Simulation summary

Q: What does r2SCAN meta-GGA give for an O atom (bonded to 2 In, 1 Ga and 1 Zn; to 1 In, 1 Ga and 2 Zn without the defect; 3.09 Å from the defect) at an O vacancy holding one H (charge -1; as H on metal; the missing O was bonded to 1 In and 2 Zn; nearest metals Zn at 1.2 Å, In at 1.9 Å, Zn at 2.1 Å, Ga at 3.1 Å and Zn at 3.7 Å) in low-density amorphous InGaZnO<sub>4</sub> (5.53 g/cm³) (remark: such values missed their lab check; a learned potential made the glass; metals trap two of the electrons, and in HSE06 such forms are almost never as stable as charge +1; includes a lasting rearrangement of the glass)?
A: The ¹⁷O quadrupolar coupling constant C_Q is -3.82 MHz and the quadrupolar asymmetry is 0.38.

Q: What does DFT (PBEsol) give for diffusion of the Co vacancy along the Σ3 (112)[1-10] symmetric tilt grain boundary in fluorite CoSi2 (remark: not checked against measurements)?
A: The segregation energy relative to the same defect in bulk CoSi<sub>2</sub> (negative = favourable) is -0.77 eV.

Q: What does r²SCAN+rVV10 give for a freestanding (-201)-oriented film of θ-phase Al<sub>2</sub>O<sub>3</sub> (C2/m, 10 cation layers thick) (indexed on a 11.8 × 2.9 × 5.6 Å cell, bare) (remark: not checked against measurements)?
A: The interlayer separation Δz between cation planes 1 and 2 (plane 1 at the surface, two-face average) is 1.591 Å, the interlayer separation Δz between cation planes 2 and 3 (plane 1 at the surface, two-face average) is 2.793 Å, the interlayer separation Δz between cation planes 3 and 4 (plane 1 at the surface, two-face average) is 1.728 Å, the interlayer separation Δz between cation planes 4 and 5 (plane 1 at the surface, two-face average) is 2.781 Å and the interlayer separation Δz between cation planes 5 and 6 (plane 1 at the surface, two-face average) is 1.748 Å.

Q: What does RPBE + transition-state theory with r²SCAN vibrations give for zirconium trialuminide (Al<sub>3</sub>Zr) (Pm-3m, no. 221) (stoichiometric crystal) (remark: the same calculation in r2SCAN missed its lab check on diffusion in compounds; a lower path may exist)?
A: The E<sub>a</sub> of the formula-unit net-transport diffusivity (not tracer) at 300 °C is 2.27 eV, the log10 of the mass-transport (not tracer) diffusion coefficient of whole formula units in cm²/s at 100 °C is -31.8, the log10 of the mass-transport (not tracer) diffusion coefficient of whole formula units in cm²/s at 300 °C is -20.9 and the log10 of the mass-transport (not tracer) diffusion coefficient of whole formula units in cm²/s at 400 °C is -18.0.

Q: What does CCSD(T)//PBE0-D3(BJ) give for the gas-phase reaction Y(iPr)Cl2 → YCl2 + iPr (remark: not checked against measurements)?
A: The bond dissociation energy at 298 K (as an enthalpy) is 260.4 kJ mol⁻¹.

Q: What does r²SCAN + Boltzmann transport with a constant mean free path give for Ta<sub>2</sub>Se<sub>8</sub>I (I422, no. 97) (r2SCAN structure) (remark: this method missed its lab check; without dispersion, so weakly bound layers or chains may lie too far apart; the mean Hall coefficient's sign depends on the scattering that is assumed; may not be converged; the bands' parts of the mean Hall coefficient nearly cancel, so unequal scattering could change even its sign; so anisotropic that a polycrystal's value can lie far from the mean; numerically unsure, as it hardly conducts in one direction)?
A: The ordinary low-field Hall coefficient R<sub>H</sub> for B ∥ a at 295 K (negative for electrons) is 99.5 ×10⁻¹⁰ m³/C, the 295 K low-field ordinary Hall coefficient (B along c, electrons negative, holes positive) is 306 ×10⁻¹⁰ m³/C and the ordinary Hall coefficient R<sub>0</sub> in the weak-field limit at 295 K, averaged over directions (negative for electron-like carriers) is 168 ×10⁻¹⁰ m³/C.

Q: What does rev-vdW-DF2 give for substrate-free 1L-GaSe with one adsorbed Al atom (remark: a carrier spreads over the cell; not checked against measurements)?
A: The neutral defect formation energy referenced to fcc Al is 2.21 eV.

Task: estimate the r²SCAN+rVV10 result for a tetragonal P4mm BaTiO<sub>3</sub>(001) ferroelectric capacitor with Pt(001) electrodes under short-circuit boundary conditions (13 cation planes thick, ending in BaO, fcc Pt strained to fit the film, abrupt single-domain model) (remark: not checked against measurements).
Answer: E<sub>⊥</sub> in the film (normal to the film plane, negative if opposing P) 1.8 MV/cm

Task: estimate the r²SCAN-D4//ωB97X-D3(BJ) result for gaseous As4 (name: tetraarsenic) (remark: this method's mean absolute error is over its lab check's limit).
Answer: vertical ionization energy 8.85 eV

Task: estimate the CCSD(T)//ωB97X-D3(BJ) result for the gas-phase dissociative ionization e⁻ + IrCl3 → IrCl2⁺ + Cl + 2 e⁻ (remark: not checked against measurements).
Answer: reaction threshold energy from thermochemistry at 0 K 12.37 eV

Q: What does ωB97M-V//ωB97X-D3(BJ) give for the gas-phase dissociative electron attachment e⁻ + SiH3(OSiMe3) → SiH3⁻ + OSiMe3 (remark: not checked against measurements)?
A: The reaction threshold energy from thermochemistry at 0 K is 4.06 eV.

Q: What does scalar-relativistic CCSD(T) give for an isolated pair of neutral Ru and Pt atoms (lowest electronic state found, relative to the separate atoms) (remark: not checked against measurements; lacks spin-orbit coupling, which matters here; less sure, as one determinant describes the pair poorly)?
A: The pair potential V(r) at r = 2.2 Å is -3.283 eV.

Q: What does PW6B95-D3(BJ)//ωB97X-D3(BJ) (ωB97X-V for some structures) give for the ligand-exchange pathway from MoCl<sub>5</sub> + SiH<sub>2</sub>Cl<sub>2</sub> to MoHCl<sub>4</sub> + SiHCl<sub>3</sub> in the gas phase (remark: not checked against measurements)?
A: The doublet TS enthalpy relative to isolated reactants (T = 298 K) is 36.0 kJ mol⁻¹.

Q: What does r²SCAN+rVV10 give for one H2O molecule in methylated silica glass (SiCOH) with three Si atoms for every two methyl groups (simulation cell Si<sub>27</sub>C<sub>18</sub>O<sub>45</sub>H<sub>54</sub>) (remark: not checked against measurements; the glass is a bond-switching model)?
A: The solution energy at the most stable site (relative to the free gas, negative if bound, median of 5 cells) is -0.52 eV and the ΔE<sub>sol</sub> with ZPE (most stable site, relative to the free gas, < 0 if bound, median of 5 cells) is -0.42 eV.

Q: What does ωB97M-V/SMD//B3LYP-D4 with no outer waters and a literature proton hydration energy give for the aqueous equilibrium [Bi(C3H4N2)(H2O)7]³⁺ ⇌ [Bi(C3H4N2)(OH)(H2O)4]²⁺ + 2 H2O + H⁺ (ligand, in any protonation state: pyrazole) (remark: this method missed its lab check; the method's mean absolute error on like measurements is 4.1 log units)?
A: The dissociation constant (pKa, 25 °C) is -4.2 and the ΔG° of reaction at 25 °C is -24.0 kJ mol⁻¹.

Task: estimate the harmonic transition-state theory on RPBE//rev-vdW-DF2 result for the reaction Ni(CH3NC(CH2)NCH3)(Me-amd)* → Ni(Me-amd)* + CH3NC(CH2)NCH3* on Si-terminated NiSi2(111) (Me-amd: N,N'-dimethylacetamidinate).
Answer: log10 of the forward rate coefficient in s⁻¹ at 200 °C 10.5, log10 of the forward rate coefficient in s⁻¹ at 300 °C 10.8, log10 of the forward rate coefficient in s⁻¹ at 400 °C 11.0 and log10 of the reverse rate constant in s⁻¹ at 300 °C, per site at unit coverages 0.6

Task: estimate the r²SCAN+rVV10 result for the band of the bend of OH bonded to Mo (one mode per cell) at the reacting site after the step O-MoCl4* + H2O + H2O → O-MoCl3(OH)* + HCl + H2O (earlier: MoCl5 binds at O-H and loses Cl as HCl) on Q³ α-cristobalite SiO<sub>2</sub>(101) surface (4.9 SiOH nm⁻²) (1.6 nm² cell) (remark: not checked against measurements; the product may have lower forms).
Answer: IR intensity per cell with the field normal to the surface 32 km/mol

Q: What does r2SCAN meta-GGA give for Si at the Σ19 (116)[1-10] symmetric tilt grain boundary in bcc Mo (substituting on the most compressed Mo site, one solute atom per 0.61 nm²) (remark: this method missed its lab check)?
A: The energy change on moving the solute from a substitutional site in bulk Mo to the segregation site is -1.62 eV.

Q: What does r²SCAN-D4/SMD//B3LYP-D4 with no outer waters give for the aqueous conversion of [Ba(NH3)(OH)(H2O)6]⁺ (distorted square antiprismatic, singlet) to [Ba(NH3)(OH)(H2O)5]⁺ (capped octahedral, singlet) (balanced by liquid water) (remark: not checked against measurements)?
A: The standard Gibbs energy difference (products − reactants) at 25 °C is 17.1 kJ mol⁻¹.

Q: What does r²SCAN+rVV10 give for the reaction H* + Cl* → HCl(g) (recombinative desorption) at neighbouring atoms of two dimers in one row (Si-H and Ge-Cl) on otherwise adsorbate-free Si(001)-(2×1) (2.36 nm² cell) (remark: a state with two lone dangling bonds may have a lower, spin-polarized form)?
A: The difference in zero-point energy between the separated products and the reactant state (products minus reactant) is -0.08 eV.

Q: What does optB88-vdW//rev-vdW-DF2 give for the reaction NiCp2* + H* → Ni(Cp)* + CpH* on Ni-terminated δ-Ni2Si(100) (axes b < a < c) (remark: this method puts whole depositions too far uphill)?
A: The energy change of the surface reaction, each species adsorbed on its own is -2.81 eV.

Q: What does r²SCAN+rVV10 give for the polar Pca2₁ phase of HfO<sub>2</sub> with 6.25 cat.% Y and compensating vacancies on 1.56% of O sites (stress-free, one quasi-random Hf30Y2O63 cell, uniform polarization reversal through the tetragonal structure) (remark: the tetragonal structure is distorted)?
A: The half of the polarisation reversal 2P_s along the c-axis is 49.0 μC/cm², the mean anion–cation relative displacement is 0.534 Å and the Z* of an anion averaged over its travel is -1.95 e.

Task: estimate the harmonic transition-state theory on optB88-vdW//rev-vdW-DF2 result for CHCCC(a) → CHC(a) + C2(a) at the Al-terminated Al<sub>3</sub>Ta(110) surface (remark: the same calculation in rev-vdW-DF2 missed its lab check on barriers).
Answer: log10 of the forward rate coefficient in s⁻¹ at 200 °C -4.4, log10 of the forward rate coefficient in s⁻¹ at 300 °C -1.4, log10 of the forward rate coefficient in s⁻¹ at 400 °C 0.8 and log10 of the reverse rate constant in s⁻¹ at 300 °C, per site at unit coverages 2.6

Q: What does r²SCAN on PBEsol geometries give for randomly placed interstitial O atoms in NiSi (Pnma) (12.0 per 100 lattice sites) (remark: a cell changed shape, which a film might not allow; not fully relaxed)?
A: The DOS at E<sub>F</sub> is 0.32 states/(eV atom).

Task: estimate the rev-vdW-DF2 result for substitutional Br at the Mo site 2.4 Å below the Si-terminated Mo<sub>3</sub>Si(110) surface (remark: metastable, as a structure with a displaced host atom lies over 1 eV lower).
Answer: signed vertical distance of Br above the clean slab's top atoms -2.50 Å, Br offset from the lattice site 0.42 Å, Br–Mo NN distance 2.43 Å, Br–Si NN distance 2.54 Å, Bader effective charge of Br -0.60 e and largest atomic displacement in the host lattice 0.32 Å

Task: estimate the HSE06 on r²SCAN geometries result for HfO2 (P21/c) (baddeleyite structure, axes a < b < c, β = 100°, in shear on (110) along [00-1], other stresses relaxed) (remark: on a coarse k-mesh that may miss the band edges).
Answer: band gap at the r2SCAN maximum stress 5.62 eV

Q: What does r²SCAN+rVV10 give for polar orthorhombic (Pca21) Hf0.5Zr0.5O2 with Be on 3.12% of the cation sites and compensating vacancies on 1.56% of the O sites ((111) film at -2% biaxial strain, one quasi-random Zr16Hf15BeO63 cell)?
A: The CN_eff(O) is 3.3 and the average bond distance of O to its bonded neighbors is 2.103 Å.

Task: estimate the HSE06 on r²SCAN geometries result for a Zn atom (bonded to 4 O; 2.65 Å from the defect) at interstitial H (charge +1; as a hydroxyl; nearest metals Zn at 2.4 Å, Zn at 2.5 Å, Zn at 2.5 Å, Zn at 2.6 Å and Zn at 2.7 Å) in non-crystalline In-Zn oxide of metal composition In:Zn = 1:5 (remark: such values missed their lab check; a learned potential made the glass; includes a lasting rearrangement of the glass).
Answer: ⁶⁷Zn NQCC (C_Q) 29.6 MHz

Q: What does HSE06 on r²SCAN geometries give for an In atom (bonded to 6 O; to 5 O without the defect; 3.53 Å from the defect) at interstitial H (charge -1; as a hydroxyl; nearest metals Zn at 2.3 Å, Ga at 2.5 Å, In at 2.7 Å, In at 2.7 Å and In at 2.7 Å) in amorphous InGaZnO_x (In/Ga/Zn molar ratio 3/2/1) (remark: such values missed their lab check, which had only other elements; a learned potential made the glass; it may ionize in a larger cell; metals trap two of the electrons, and in HSE06 such forms are almost never as stable as charge +1; includes a lasting rearrangement of the glass)?
A: The ¹¹⁵In quadrupolar coupling constant C_Q is 177 MHz.

Q: What does RPBE ΔSCF on r²SCAN+rVV10 geometries give for a C atom (bonded to 3 H and Si; one of 3 alike) of intact adsorbed SiHMe3 on bare, unpassivated (110) NiAl (coverage 1.08 per nm²) (remark: not checked against measurements; the hole is probably overscreened in this small cell)?
A: The core-level C 1s binding-energy shift (relative to C bonded to 3 H and Si in gaseous SiHMe3, after adding the adsorbate-free surface's work function) is -0.78 eV.

Task: estimate the DLPNO-CCSD(T)/CBS//B3LYP-D4 plus ωB97M-V/SMD solvation result for HF attack on a Si(GeH<sub>3</sub>)(OH)<sub>2</sub>-GeH<sub>3</sub> cluster representing SiGe with Si–Ge bond rupture in aqueous medium (3 further explicit waters, etchant at 1 mol/L, associative path) (remark: this method missed its lab check; the change with temperature is unreliable; ωB97M-V's barriers for Ge and SiGe are far above those from measured etch rates).
Answer: base-10 logarithm of the per-bond Eyring rate in s⁻¹ at 80 °C and an etchant concentration of 1 mol L⁻¹ 1.0

Q: What does r²SCAN+rVV10 give for Au_ad on free-standing ML 2H-WS<sub>2</sub> at 4% tensile biaxial strain (remark: not checked against measurements)?
A: The binding energy of the free neutral atom to the sheet (positive if bound) is 0.98 eV.